DFT results

Within DFT (r2SCAN), tetragonal SrYSi4 (I-4m2) is found to have a density of 3.781 g/cm³, a mean distance to the nearest neighbour of 2.575 Å, a lattice constant a of 4.356 Å, a lattice constant c of 13.37 Å and a mean distance from the Si site to its 3 nearest neighbours of 2.378 Å.
Within DFT-PBEsol, orthorhombic Na3Sr3Zn3BiAs2 (Imm2) is found to have a shear modulus (Hill average) of 18.35 GPa, a Young's modulus (Hill average) of 46.36 GPa, a highest zone-centre vibration of the computed cell of 188.7 cm⁻¹, an energy of mixing from NaSrZnBi and NaSrZnAs in the F-43m structure of -5.050 meV/atom, a Poisson's ratio (Hill average) of 0.263 and a longitudinal speed of sound in a polycrystal of 3.451 km/s.
orthorhombic ordered Ta0.25Nb0.75Mo (Pmmm) (+0.8% uniaxial strain along [010]) was studied in DFT-PBEsol, where its lowest optical phonon at the zone centre (negative if imaginary) equals 95.11 cm⁻¹.
Within PBEsol+SOC, trigonal V2PtS4Se2 (P3m1) is found to have a density of states within about 0.2 eV of the Fermi level of 0.447 states/eV per atom, a largest spin moment on one atom of 1.136 μB and a largest orbital moment on one atom, in size of 0.019 μB.
Within DFT (r2SCAN), trigonal BaPbBO3Br (P3) (-2.4% biaxial strain in the (0001) plane) is found to have an energy relative to the unstrained cell of 6.814 meV/atom and a mean in-plane stress, positive in tension of -1.971 GPa.
rhombohedral Ti2ZnN (R-3m) was studied in DFT (r2SCAN), where its resistivity from phonons at 300 K (in the basal plane) equals 31.49 μΩ cm, its resistivity from phonons at 300 K (along c) equals 40.45 μΩ cm, its electron-phonon coupling constant λ equals 0.511 and its electrons' mean free path at 300 K equals 4.277 nm.
Within PET-MAD-S 1.6 (machine-learned potential), tetragonal ordered Au2AgZn0.5Cd0.5 (I4/mmm) is found to have a shear modulus (Hill average) of 19.33 GPa, a Young's modulus (Hill average) of 54.57 GPa, a highest zone-centre vibration of the computed cell of 167.9 cm⁻¹, a Poisson's ratio (Hill average) of 0.411, a longitudinal speed of sound in a polycrystal of 3.023 km/s and a transverse speed of sound in a polycrystal of 1.174 km/s.
Within DFT-PBEsol, monoclinic Ag4Al (C2/m) (on the lattice of Ag4In) is found to have a density of states within about 0.2 eV of the Fermi level of 0.293 states/eV per atom, a Drude plasma energy (mean over directions) of 7.956 eV and a resistivity times mean free path, ρλ (mean over directions) of 9.637 10⁻¹⁶ Ω m².